optB88-vdW//rev-vdW-DF2 predicts that the reaction Al(EtCp)(CH3)* → Al(CH3)* + (EtCp)* on Al/Ni-terminated NiAl(110) (remark: this method puts whole depositions too far uphill) has a ΔE_rxn (species adsorbed separately) of 0.15 eV. r2SCAN predicts that an O atom (bonded to 1 In, 1 Ga and 2 Zn; 2.69 Å from the defect) at an O vacancy holding one H (charge -1; as H on metal; the missing O was bonded to 2 In and 1 Ga; nearest metals In at 1.6 Å, In at 2.0 Å, In at 2.9 Å, In at 3.5 Å and Ga at 3.5 Å) in a-InGaZnO4 (low density, 5.24 g/cc) (remark: such values missed their lab check; a learned potential made the glass; metals trap two of the electrons, and in HSE06 such forms are almost never as stable as charge +1) has a ¹⁷O NMR quadrupolar coupling parameter C_Q of -1.49 MHz and a quadrupolar asymmetry parameter η_Q of 0.28. r2SCAN-D4//ωB97X-D3(BJ) predicts that the gas-phase ion-pair formation e⁻ + Ge(NMe2)2 → Ge(NMe2)⁺ + NMe2⁻ + e⁻ (remark: not checked against measurements) has a thermochemical threshold at 0 K of 8.86 eV. binary-encounter-Bethe (BEB) theory on Hartree-Fock orbitals with an ωB97M-V threshold predicts that gaseous WMe5 (name: pentamethyltungsten) (remark: not checked against measurements; Hartree-Fock's electronic state may differ from DFT's) has a total electron ionization (EI) cross-section maximum of 20.8 Å² and a position of the maximum in the electron ionisation cross-section of 71 eV. LC-ωPBE-D3(BJ)/SMD//B3LYP-D4 gives aqueous-phase HCl attack cleaving the Sn–N linkage of the Sn(OH)3-NHSn(OH)3 cluster representing an oxidized tin nitride surface (3 further explicit waters, etchant at 1 mol/L, its parts already together, a path on which the metal first binds the new group) (remark: this method missed its lab check; includes the metal's uptake of water; the metal may hold too few waters; forms with a further bridge, which can be much lower, were left out) a Gibbs free energy of association of the separated reactants into the reactant complex at 25 °C of -106.4 kJ/mol, a free energy of the Sn–Cl bond-forming transition state TS1 relative to the isolated reactants at 25 °C of -85.6 kJ/mol, a Gibbs free energy of the intermediate (bond intact, new non-water ligand on the metal) relative to the separated reactants at 25 °C of -126.3 kJ/mol, a Gibbs energy at 25 °C of the second transition state, where the tin–nitrogen bond breaks, referenced to infinitely separated reactants of -72.7 kJ/mol and a Gibbs free energy of the product complex relative to the separated reactants at 25 °C of -124.4 kJ/mol. PBEsol + Boltzmann transport predicts that hcp Ru(10-10) with one adsorbed Al atom per cell (cut with its top layer 0.78 Å above the next, 92 Å² surface cell) (remark: the same calculation in r2SCAN missed its lab check) has a complement of the specularity parameter, 1 - p (0 for specular scattering) of 0.657, a Δρ·d per surface, thick-film limit, averaged over current directions of 4.45 μΩ cm nm, a dρ/d(1/t) per surface in the thick-film limit, J ∥ [1-210] of 5.48 μΩ cm nm, a dρ/d(1/t) per surface in the thick-film limit, J ∥ [0001] of 3.42 μΩ cm nm, a diffuse electron scattering cross section per defect of 19.6 Å² and an increase in ρt over the clean surface, normalized to 1 defect per nm² of 1.33 μΩ cm nm. r2SCAN+rVV10//rev-vdW-DF2 predicts that atomic Ru adsorbed on Al-terminated RuAl(100) precovered with 7.4 Al per nm² (1.07 nm² cell) (remark: the same calculation in rev-vdW-DF2 missed its lab check on clean surfaces) has a formation energy relative to Ru(s) of 0.15 eV and a change in adsorbate binding energy from the clean surface (positive = weakened, negative = strengthened) of -1.67 eV. ωB97X-D3(BJ) predicts that gaseous BH(PH3)⁺ (doublet, cation of: hydrido(phosphine)boron) has a zero-point energy of 1.007 eV, a smallest harmonic wavenumber of 153 cm⁻¹ and a highest vibrational frequency in the harmonic approximation of 2783 cm⁻¹. r2SCAN+rVV10 predicts that cation-codoped polar orthorhombic HfO2 containing La (12.5% of cation sites) and Ta (12.5% of cation sites) (stress-free, one quasi-random Hf24La4Ta4O64 cell) (remark: not checked against measurements; the polar phase is strongly distorted) has an a-axis length of 5.343 Å, a b of 5.086 Å and a lattice parameter c of 5.147 Å. r2SCAN+rVV10 predicts that the reaction N-H* + B2H6 → N-B2H5* + H2 (first ligand exchange) on β-Si3N4(0001) surface with 6.0 NH2/nm² and 6.0 NH/nm² (1.50 nm² cell) (remark: other bonds change too; the saddle covers only a later part of the step) has a zero-point contribution to the forward activation energy, from the start of the path of -0.19 eV and a ZPE correction to the apparent activation barrier, measured from the separated reactants of -0.10 eV. rev-vdW-DF2 gives the elementary step Si2H6* → SiH3SiH2* + H* on O-covered Mo(110) with 10.7 preadsorbed O atoms per nm² (1.12 nm² cell) (remark: this method missed its lab check on clean surfaces' barriers; the layer rearranges into a higher form than its reference, and a lower one may exist; an adsorbate has partly split; an adsorbed state may be short-lived; it may split as it lands; the layer has a lower arrangement that the search missed; the barrier may be too low, as DFT didn't follow the whole path) a barrier height from the adsorbed reactant to the transition state of 0.48 eV. DD-PBE0 on HSE06 geometries predicts that iron in an interstitial position in corundum (Al2O3) (charge 0, spin 1, about S6 symmetry, nucleus: Al with 6 O at 1.85 to 1.98 Å, 2.79 Å from the atom with the most spin, mean of 6 alike) (remark: the isotropic part lacks core polarization) has an isotropic hyperfine parameter a for ²⁷Al of -1.09 MHz and a ²⁷Al dipolar hyperfine coupling b (A_∥ = a_iso + 2b) of 0.87 MHz.